Simulation summary

When GeRu2Ti (No. 225) is calculated with HSE06 with spin-orbit coupling, the SOC-included electronic gap at the HSE06 level is 0.68 eV and the E_inv (HSE06, negative for inverted bands) is 0.91 eV.

When AgAu2Li (No. 123) is calculated with PBEsol, the E_form is -0.32 eV atom⁻¹.

When Ca2MgTl3 (No. 123) (wavelength: 300, thickness: 10) is calculated with PBEsol, the lowest of the three principal plasma energies is 5.98 eV, the 300 nm reflectivity is 59 %, the plasmonic figure of merit −ε′/ε″ at 300 nm is 0.95, the color coordinate L* is 80, the red–green coordinate a* is 15 and the CIE b* is -3.

We ran PBEsol on GaGeLaRu2 (No. 107) and found that its electron-phonon resistivity at 300 K is 52.6 μΩ-cm.

When CsHf2O6Sc (No. 44) is calculated with r2SCAN, the atomic volume is 16.9 A^3/atom.

When CuZnGe (F-43m) is calculated with r2SCAN, the E_form is 0.03 eV atom⁻¹.

We ran PBEsol, from the optical spectrum on Ba5Mg30P7 (No. 123) (wavelength: 532, thickness: 10) and found that its plasma frequency of the Drude term is 3.86 eV.

When CsCl-type LuPd (No. 221) (wavelength: 633, thickness: 10) is calculated with PBEsol, the volume-normalized absorption cross-section of a small spherical particle in water, averaged over λ = 700–1350 nm is 5.6 μm² per μm³ and the ⟨ε_2^inter⟩ (λ = 800–2500 nm) is 7.9.

We ran r2SCAN on AcKO2 (No. 166) (remark: without LO-TO splitting) and found that its highest Γ-point phonon frequency is 396 1/cm.

We ran r²SCAN+rVV10 on ClO4Ta (No. 4) and found that its static ε_r is 16.6.

When CaGa2P2 (No. 194) is calculated with r²SCAN, of the electrons alone, at long wavelengths, the n_max − n_min is 0.068 and the optical refractive index is 3.220.

We ran r2SCAN on NaO2Y (No. 194) and found that its D_calc is 4.26 g/cm³, its E_hull (compound itself excluded from the hull) is 37 meV atom⁻¹ and its cohesion energy is 5.74 eV atom⁻¹.